DFT results

Hf₄NbC₂N₃ (Cm, no. 8) / r²SCAN / cell parameter a: 10.19 Å / b: 4.536 Å / c-axis lattice parameter: 7.196 Å / volumetric mass density: 12.31 g/cm³ / average nearest-neighbour interatomic distance: 2.232 Å / β (conventional cell): 134.9 deg
AuAl (Pnma), Ag substituting for Au, 25% Ag / r²SCAN (remark: doubtful: the cells may differ in a second way, such as a distortion that only some of them made, so their differences needn't come from the stated change) / cell parameter a: 6.452 Å / b: 3.261 Å / c-axis lattice parameter: 6.487 Å / mean distance between the dopant and its 10 nearest neighbours: 2.831 Å / ΔV_atom/V_atom: -1.219 %
AuAgSn₄ (C2/m, no. 12), gallium substituting for tin (GaSn), 1 in 16 / r²SCAN / cell parameter a: 6.690 Å / b: 6.678 Å / c-axis lattice parameter: 6.766 Å / mean distance between the dopant and its 10 nearest neighbours: 3.120 Å / ΔV_atom/V_atom: -1.188 %
Mo₇Ag (C2/m, no. 12), zinc substituting for silver (ZnAg), 1 in 4 / r²SCAN / cell parameter a: 5.459 Å / b: 8.904 Å / c-axis lattice parameter: 5.471 Å / mean distance between the dopant and its 14 nearest neighbours: 2.895 Å / ΔV_atom/V_atom: -0.602 %
H₄FeNBr₃ (P6₃, no. 173), phosphorus substituting for nitrogen (PN), 1 in 4 / r²SCAN / cell parameter a: 7.507 Å / c-axis lattice parameter: 6.315 Å / mean distance between the dopant and its 4 nearest neighbours: 1.399 Å / ΔV_atom/V_atom: -0.024 %
Ag2ZnSiS4 (Pc), As substituting for S (site 2 of 4), 1 in 16 / r²SCAN / cell parameter a: 6.479 Å / b: 6.517 Å / c-axis lattice parameter: 10.26 Å / mean distance between the dopant and its 4 nearest neighbours: 2.468 Å / ΔV_atom/V_atom: 0.787 %
6H-ZnS, mercury substituting for zinc (HgZn) (site 1 of 3), 16.7% Hg / HSE / cell parameter a: 3.885 Å / c-axis lattice parameter: 19.18 Å / mean distance between the dopant and its 4 nearest neighbours: 2.511 Å / ΔV_atom/V_atom: 4.588 %
Mg₂SiO₄ (Cmc2₁, no. 36), calcium substituting for magnesium (CaMg) (4-fold site), 1 in 12 / r²SCAN / cell parameter a: 2.790 Å / b: 9.448 Å / c-axis lattice parameter: 9.412 Å / mean distance between the dopant and its 4 nearest neighbours: 2.225 Å / ΔV_atom/V_atom: 2.198 %